FeP4 (iron tetraphosphide), (110) slab, film thickness ~9 Å by mBEEF => calculated minimum direct band gap 1.230 eV